* gas-phase reaction Al(CH3CH2CH2CH2)(CH3)2 → Al(C2H5)(CH3)2 + C2H4: transition-state theory on CCSD(T)//PBE0-D3(BJ) with Lindemann falloff (remark: the same calculation in ωB97M-V missed its lab check on main-group rates) log10 of the rate constant in s⁻¹ (300 °C, in 100 Pa of N2) -2.2
* the gas-phase reaction Al(N(CH3)2)(C2H5)2 → AlH(N(CH3)2)(C2H5) + C2H4: transition-state theory on ωB97M(2)//PBE0-D3(BJ) with Lindemann falloff (remark: the same calculation in ωB97M-V missed its lab check on main-group rates) log10 of the rate constant in s⁻¹ (300 °C, in 100 Pa of N2) -2.5
* O out-diffusion at Si-terminated TaSi2(10-12), absorbed O (up to 2.15 Å deep) to adsorbed, each in its lowest-energy site, 1.0 atoms/nm²: BEEF-vdW + harmonic transition-state theory on rescaled rev-vdW-DF2 geometries and vibrations (remark: not checked against measurements; a lower route may have been missed) log10 of the rate constant in s⁻¹ (200 °C) 4.8, log10 of the rate constant in s⁻¹ (300 °C) 6.2, log10 of the rate constant in s⁻¹ (400 °C) 7.2
* gas-phase reaction HCOOH → CO2 + H2: transition-state theory on ωB97M(2)//PBE0-D3(BJ) with Lindemann falloff (remark: the same calculation in ωB97M-V missed its lab check on main-group rates) log10 of the rate constant in s⁻¹ (300 °C, in 100 Pa of N2) -14.0
* gas-phase reaction SiCl3N(C(CH3)(NCH3))(CH3) → CH3NC(CH3)NCH2 + SiHCl3: transition-state theory on r²SCAN-D4//PBE0-D3(BJ) with Lindemann falloff (remark: the same calculation in ωB97M-V missed its lab check on main-group rates) log10 of the rate constant in s⁻¹ (300 °C, in 100 Pa of N2) -8.9
* methylated silica glass (SiCOH) with three Si atoms per methyl group (simulation cell Si30C10O55H30), reaction Si-CH3 + H2 → Si-H + CH4 of one molecule with one Si-CH3 bond, one site picked for a low-lying TS, d(Si–C) = 1.84 Å, attacked Si bound to 3 O + 1 C, leaving C to 3 H + 1 Si, ∠Si–C–X = 109°, 110°, 115°: transition-state theory on r²SCAN+rVV10 (remark: not checked against measurements; the glass is a bond-switching model; other bonds change too; may be several orders of magnitude too high; no tunnelling or back reaction) log10 of the rate constant in s⁻¹ (once the molecule is beside the bond, 25 °C) -40.2, log10 of the rate per bond in s⁻¹ (in equilibrium with the gas at 1 bar, 25 °C) -43.0
* outward hopping of H atoms at the stepped (321) facet of Mo, H areal density 1.8 nm⁻², initial state: most stable site 2.15–4.3 Å deep, final state: most stable subsurface site ≤ 2.15 Å deep, no tunneling: RPBE + harmonic transition-state theory on rescaled rev-vdW-DF2 geometries and vibrations log10 of the rate constant in s⁻¹ (200 °C) 10.9, log10 of the rate constant in s⁻¹ (300 °C) 11.3, log10 of the rate constant in s⁻¹ (400 °C) 11.6
* hydrogenated amorphous silicon carbon nitride (SiCN:H) with 39 at.% H (model composition Si36N22C28H54), reaction Si-CH3 + HCl → Si-Cl + CH4 of one molecule with one Si-CH3 bond, one site picked for a low-lying TS, d(Si–C) = 1.87 Å, attacked Si bound to 1 N + 3 C, leaving C to 3 H + 1 Si, ∠Si–C–X = 111°, 111°, 112°: transition-state theory on r²SCAN+rVV10 (remark: not checked against measurements; the glass is a bond-switching model; may be several orders of magnitude too high; the highest of 2 saddles; a higher saddle may lie on the way; no tunnelling or back reaction) log10 of the rate constant in s⁻¹ (once the molecule is beside the bond, 25 °C) -1.5, log10 of the rate per bond in s⁻¹ (in equilibrium with the gas at 1 bar, 25 °C) -3.9